Simulation summary

Crystal & Symmetry & Theory & ε2^inter(3 eV) & ε2^inter(5 eV) \\
\hline
tetragonal MgCuAu₂ & P4/mmm & r2SCAN meta-GGA & 7.3 & 4.3 \\